First-principles data

Ag1 Bi2 Na1 P4 Se12 in P1, #1; PET-OMat-S (machine-learned potential); shear modulus (Hill average) 7.14 GPa; Young's modulus (Hill average) 18.67 GPa; highest zone-centre vibration of the computed cell 463.6 cm⁻¹; Poisson's ratio (Hill average) 0.308; longitudinal speed of sound in a polycrystal 2.323 km/s; transverse speed of sound in a polycrystal 1.223 km/s